Simulation summary

At the r²SCAN+rVV10 level, SiF4 adsorbed on bare C54-TiSi2(001) (coverage 0.64 per nm², intact) (remark: the thin slab distorts; the surface is metastable, as it has a lower form; a bond of the surface opens) shows a shortest Si–Si adsorbate–surface bond of 2.37 Å, a length of the shortest adsorbate-to-surface F-Ti bond of 2.02 Å and a largest adsorption-induced change in Si-F bond length of 0.261 Å. At the r2SCAN level, the asymmetric 61.9° grain boundary (1 -5 5)/(-7 -1 1) (Σ17) in bcc Mo shows a largest Voronoi-vertex distance to the nearest nucleus of 2.19 Å. At the r²SCAN+rVV10 level, nickel (111) surface, bare before adsorption, with 4.8 × 10¹⁴ Cl atoms/cm² adsorbed (lateral cell area of 0.62 nm²) (remark: its electronic state is in doubt) shows a mean q_Bader of added Cl (fcc hollow, bonded to 3 Ni) of -0.51 e and a mean chlorine–nickel bond length for added chlorine bound to 3 nickel atoms in a face-centered cubic hollow site of 2.305 Å. At the r²SCAN+rVV10 level, one Bi atom on free-standing monolayer h-BN with a Stone-Wales defect (where it lands from above) (remark: the atom heals the defect) shows a Bi Bader charge of 0.03 e, a Hirshfeld magnetic moment of Bi of 2.82 Bohr magnetons, a total spin magnetic moment of 3 Bohr magnetons, a shortest Bi–N interatomic distance of 3.55 Å and a shortest Bi–B interatomic distance of 3.77 Å. According to ωB97X-D3(BJ), gaseous WCl5(SMe2) (name: pentachloro(dimethyl sulfide)tungsten) has a Hirshfeld charge of the tungsten atom of 0.44 e, an algebraically smallest Hirshfeld charge of an individual chlorine atom of -0.19 e, a maximum Cl partial atomic charge (Hirshfeld) of -0.10 e, a Hirshfeld charge on the dimethyl sulfide ligand of 0.28 e, a Hirshfeld spin density on W of 0.74 and a lowest Hirshfeld spin population on a single Cl atom of -0.01. At the r2SCAN level, an O atom (neighbours Zn at 2.01 Å (which has 5 O), In at 2.06 Å (4 O), In at 2.10 Å (6 O); 2.47 Å from the defect) at an O vacancy holding one H (charge +1; as H on metal; the missing O was bonded to 3 In and 1 Zn; nearest metals Zn at 1.8 Å, In at 2.1 Å, In at 2.5 Å, In at 2.6 Å and Zn at 3.6 Å) in amorphous phase of In-Ga-Zn-O with 3:1:2 cation stoichiometry (remark: such values missed their lab check; a learned potential made the glass) shows a ¹⁷O quadrupolar coupling constant C_Q of 4.17 MHz and an asymmetry ηQ of the quadrupole coupling tensor of 0.46. At the r²SCAN with HSE06 band edges level, Ir_{Al} in CuAu-I GaAlAs2 (atomically ordered alloy, growth limit most favourable to defect formation, iridium and aluminum chemical potentials of -1.11 and -0.96 eV, respectively, measured from the elements) (remark: the defect may not keep this charge in a larger cell; not checked against measurements) shows a defect formation energy of the -3 charge state for EF at the valence band edge of 8.39 eV. At the LAK on r²SCAN geometries level, the 96 O atoms in amorphous InGaZnO4 (cooled at 3 K/ps) (defect-free, quenched sample 4) (remark: such values missed their lab check; a learned potential made the glass) shows an absolute oxygen-17 quadrupolar coupling C_Q averaged over all oxygen atoms of 3.38 MHz, a ¹⁷O QCC C_Q (mean magnitude over the 44 oxygen atoms coordinated to 3 metal centers) of 4.52 MHz and a ¹⁷O QCC C_Q (mean magnitude over the 51 oxygen atoms coordinated to 4 metal centers) of 2.41 MHz.